First-principles data

Within harmonic transition-state theory on optB88-vdW//rev-vdW-DF2, CCHCHCHC(C)CHC* → CCHC(C)CHCCHC* + H* on Ru(10-11) (remark: the same calculation in rev-vdW-DF2 missed its lab check on barriers) is found to have a log10 of the forward rate constant in s⁻¹ (200 °C) of 4.6, a log10 of the forward rate constant in s⁻¹ (300 °C) of 6.1, a log10 of the forward rate constant in s⁻¹ (400 °C) of 7.2 and a log10 of the backward rate constant in s⁻¹ (300 °C, per site at unit coverages) of 2.2.
Within harmonic transition-state theory on rev-vdW-DF2, CH3C(CH3)OH* → CH3C(CH3)O* + H* on Mo(110) (remark: this method missed its lab check on barriers) is found to have a log10 of the forward rate constant in s⁻¹ (200 °C) of 9.0, a log10 of the forward rate constant in s⁻¹ (300 °C) of 9.7, a log10 of the forward rate constant in s⁻¹ (400 °C) of 10.2 and a log10 of the backward rate constant in s⁻¹ (300 °C, per site at unit coverages) of -3.3.